{"compound": "Rh₇Fe", "space_group": "I4/mmm", "method": "PBEsol+SOC", "N(E) within ~0.2 eV of E_F [states/eV per atom]": 1.312, "largest atomic spin magnetic moment [Bohr magnetons]": 2.745, "magnitude of the largest atomic orbital magnetic moment [Bohr magnetons]": 0.064}